hexagonal InGaO3 [P63/mmc] by Boltzmann equation in r2SCAN => coherence fraction κC/(κP + κC) at 300 K from r2SCAN BTE calculations 1.21 %, κL,max/κL,min at 300 K (r2SCAN, BTE) 1.09, r2SCAN BTE phonon thermal conductivity κph in the direction of poorest heat conduction at 300 K 22.06 W/(m·K), mean relative phonon linewidth at 300 K (BTE, r2SCAN) 1.56 %, average lattice thermal conductivity at 300 K (r2SCAN) 23.4 W/(m·K)
HfCrSi [Pnma] by r²SCAN => highest magnetic moment on any atom 2.52 Bohr magnetons, spontaneous magnetization 0.00 T, magnitude of the spin polarization at the Fermi level 0.00 %, energy by which FM order is favored over the best competing order -220 meV per magnetic atom
MgZn2Se3 [Cmc21], temperature: 900, bands: hse06, carriers: electrons, doping: 19 by r2SCAN's bands fitted to HSE06's (with spin-orbit coupling) => bandgap of the input band structure (HSE06 with SOC) 2.79 eV
cubic ordered Hg0.25Cd0.75Se [P-43m] by r2SCAN+rVV10 => calculated min. direct gap 0.56 eV
cubic Zr3Al2O [P4_132] by HSE06 => calculated energy gap 0.00 eV
tetragonal OsAl3 [P4_2/mnm] by HSE06 => lattice thermal conductivity along the most conductive direction at 300 K from the Boltzmann transport equation with HSE06 12.25 W/(m·K)
monoclinic Rb2Au3Sb4 [C2/m] by r²SCAN => cell volume per atom 34.0 Å³/atom
tetragonal CaAc2Ge2 [P4/mbm] by r2SCAN+rVV10 => bulk elastic modulus 54 GPa
monoclinic K2Sb4S7 [C2/c] by r2SCAN+rVV10 => G 12 GPa, elastic modulus (E) 30 GPa
triclinic Lu4Zr3O12 [P-1] by Boltzmann equation in r2SCAN => coherence fraction κC/(κP + κC) at 300 K from r2SCAN BTE calculations 9.92 %, κL,max/κL,min at 300 K (r2SCAN, BTE) 1.35, r2SCAN BTE phonon thermal conductivity κph in the direction of poorest heat conduction at 300 K 4.17 W/(m·K), mean relative phonon linewidth at 300 K (BTE, r2SCAN) 2.44 %, average lattice thermal conductivity at 300 K (r2SCAN) 4.92 W/(m·K)
InAlTe3 [Cc] by r²SCAN => formation energy from the elements -0.50 eV atom⁻¹
cubic YCu6O8Cl [Fm-3m] by r²SCAN => highest magnetic moment on any atom 0.53 Bohr magnetons, spontaneous magnetization 0.12 T, magnitude of the spin polarization at the Fermi level 97 %, energy by which FM order is favored over the best competing order -6 meV per magnetic atom